When MnScAlS2Se2 (P1) is calculated with LDA (remark: doubtful: the cell and its end members may not have kept one structure), the formation energy referenced to the P1 phases of MnSc2S2Se2 and MnAl2S2Se2 is 11.49 meV/atom.